Computed values

1. WCoLa3O6S3 [P6_3/m, No. 176], interstitial hydrogen: HSE06 (0/+) defect level above the top of the valence band 0.95 eV, (0/+) defect level below the bottom of the conduction band 1.03 eV
2. AuAgBa4O6 [Cmcm, No. 63], 197Au Mössbauer effect: r2SCAN QS(Au) 2.92 mm/s, principal EFG component Vzz at the Au site 26.6 ×10²¹ V/m², EFG asymmetry parameter η at the Au site 0.45
3. double perovskite ScCa2SbO6, missing antimony atom: DD-RSH-CAM (remark: further charges may be stable) (5-/-) defect level above the top of the valence band 3.62 eV, (5-/-) defect level below the bottom of the conduction band 3.87 eV
4. BiYBa2O6 [R-3, No. 148], evaluated at temperature T = 300 K: r2SCAN lattice thermal conductivity along the a axis 1.3 W m-1 K-1, lattice thermal conductivity along the b axis 1.3 W m-1 K-1, phonon thermal conductivity parallel to c 1.6 W m-1 K-1
5. NbFeTe2 [Pmna, No. 53]: r2SCAN+SOC orbital moment μL of Nb for b-axis magnetisation 0.003 μ_B, orbital magnetic moment of niobium with spins along the a axis 0.036 μ_B
6. InAlN (25% In)/GaN interface on a (0001) GaN substrate: HSE06+SOC (remark: the electron barrier from the first layer into the second missed its lab check) conduction band offset ΔEc (positive if lower in In0.25Al0.75N) -0.030 eV
7. VFePd14 [P4/mmm]: r2SCAN nearest-neighbour bond length d(Fe–Pd) 2.70 Å, dNN(Pd–Pd) 2.70 Å, nearest-neighbour bond length d(V–Pd) 2.70 Å
8. Cu3SiO4 [I-42m, No. 121]: r2SCAN magnon stiffness 485 meV Å², exchange constant A 2.2 pJ/m
9. half-Heusler IrTiSb [F-43m, No. 216], n-type carriers: HSE06+SOC peak thermoelectric power factor per relaxation time at 300 K 32 ×10¹⁰ W/(m K² s), peak thermoelectric power factor per relaxation time at 600 K 68 ×10¹⁰ W/(m K² s), peak thermoelectric power factor per relaxation time at 900 K 89 ×10¹⁰ W/(m K² s)
10. Ga3Ir2RhMg3 [P-62m, No. 189], 193Ir Mössbauer effect: r2SCAN QS(Ir) -0.48 mm/s, principal EFG component Vzz at the Ir site -3.10 ×10²¹ V/m², EFG asymmetry parameter η at the Ir site 0.00
11. Au2Pd5Ni [Pbam, No. 55]: r2SCAN Au NQCC (absolute value) 54.8 MHz, maximum gold nuclear quadrupole resonance (NQR) frequency 27.4 MHz
12. SnHgCa [P6_3mc, No. 186]: r2SCAN Hg NQCC (absolute value) 87.2 MHz, maximum mercury nuclear quadrupole resonance (NQR) frequency 43.6 MHz
13. IrEuKH6 [F-43m, No. 216], evaluated at temperature T = 300 K: r2SCAN lattice contribution to the thermal conductivity 6.1 W m-1 K-1, lattice contribution to thermal conductivity in the isotopically pure limit 6.2 W m-1 K-1, phonon thermal conductivity κph in grains of size 100 nm 3.7 W m-1 K-1, phonon thermal diffusivity Dph 3.8 mm²/s, heat-capacity-weighted anharmonic linewidth-to-frequency ratio in percent 1.7
14. Au2Cu3Pd4 [C2/m, No. 12]: r2SCAN principal EFG component Vzz at the Au site -5.44 ×10²¹ V/m², EFG asymmetry parameter η at the Au site 0.91, Au NQCC (absolute value) 71.9 MHz, maximum gold nuclear quadrupole resonance (NQR) frequency 40.6 MHz
15. AuNiSe2 [R-3m, No. 166], 197Au Mössbauer effect: r2SCAN QS(Au) -4.19 mm/s, principal EFG component Vzz at the Au site -39.5 ×10²¹ V/m², EFG asymmetry parameter η at the Au site 0.00
16. β-HfNBr [R-3m]: r2SCAN+SOC Sa (undoped, 900 K) -641 μV K⁻¹, Seebeck coefficient Sc of the undoped material at 900 K 1228 μV K⁻¹
17. Cu6NbVTe8 [P-42m], Te vacancy, site 4n at 0.25 0.25 0.37: r2SCAN+rVV10 with HSE06 band edges (remark: further charges may be stable) (0/+) defect level above the top of the valence band 0.45 eV, (0/+) defect level below the bottom of the conduction band 0.90 eV
18. MgCo3FeO8 [C2/m]: r2SCAN+U number of 3d electrons per cobalt atom in filled states 7.0, occupied Co 3d band center relative to the valence band maximum -3.12 eV, number of 3d electrons per iron atom in filled states 5.6, occupied Fe 3d band center relative to the valence band maximum -5.86 eV, number of 2p electrons per oxygen atom in filled states 5.0, occupied O 2p band center relative to the valence band maximum -3.14 eV
19. Mn2LiK3Br9 [P-3m1, No. 164]: r2SCAN magnon stiffness 180 meV Å², exchange constant A 1.5 pJ/m
20. jeppeite (potassium hexatitanate) [C2/m, No. 12], r²SCAN-relaxed geometry: G0W0 and the Bethe-Salpeter equation, for the lowest exciton, which may be dark or indirect (remark: estimated for the indirect exciton, with the direct one at 3.77 eV) theoretical Eg^opt 3.71 eV [expt.: band gap = 3.5 eV (powder)]
21. monoclinic rubidium tantalate, tungsten-on-tantalum substitution, 4i position, fractional coordinates 0.26, 0, 0.7: r2SCAN with HSE06 band edges ZPL (h⁺ capture at q = 0) 3.91 eV, lattice relaxation energy for hole capture by the 0 charge state 0.96 eV, average phonon energy for hole capture in charge state 0 90 meV, HR factor S, lower limit (h⁺ capture, charge state 0) 10.6, classical hole capture barrier (q = 0) 2.29 eV, PL band maximum ħω_max for radiative capture of a VBM hole in charge state 0 2.96 eV
22. LaY2Au2Zn2Si4 [Immm]: r2SCAN EFG asymmetry parameter η at the La site 0.18
23. C15 Cu2Mg: vdW-DF-cx rigidity modulus μ of the isotropic aggregate 40.2 GPa, Young's modulus of a randomly oriented polycrystal 106 GPa, polycrystalline Poisson's ratio ν 0.319, elastic tensor component C11 139 GPa, elastic tensor component C12 76.9 GPa, elastic tensor component C13 76.9 GPa [expt.: shear modulus = 36 GPa (Voigt average from measured stiffnesses), C11 = 123 GPa, C12 = 71.7 GPa]
24. Bi4RuI2 [I4/m, No. 87]: r2SCAN+SOC (remark: The undoped crystal's own electrons and holes change the coefficient by 10 μV/K or more up to 10¹⁹ per cm³ at 600 K and up to 10²⁰ at 900 K, and the second set's often at heavier doping and lower temperature too. Those values, of which some even have their sign reversed, hang on the gap, and on giving electrons and holes the same relaxation time. r2SCAN usually makes a gap too narrow. HSE06 gives these bands a gap of 0.83 eV) intrinsic electron or hole concentration at 300 K 9e+14 cm⁻³